formula  space group  system  method  result
ordered HfGe1.5Si0.5N4  Cm, no. 8  In substituting for Ge (3-fold site), 1 of 6 replaced  r²SCAN  ΔE_sub 1.3 eV
Cs2LaLuS4  P-3m1  neutral H interstitial, 32-atom cell  RS-DDH  calculated largest E_g near the Fermi energy 1.528 eV; calculated ε(lowest unoccupied) − ε(highest occupied) 1.146 eV; total spin moment per cell 1 μB; maximum site-projected spin moment 0.154 μB
Al3Nb12Sn  Pmmm, no. 47  neutral Nb-on-Al antisite defect (site 2 of 2), supercell of 32 atoms  r²SCAN  N(E) within ~0.4 eV of E_F 0.994 states/eV per atom
Sn3Si4C3  P1  B substituting for C (site 3 of 3), 1 in 9  GGA-PBEsol  N(E) within ~0.4 eV of E_F 0.186 states/eV per atom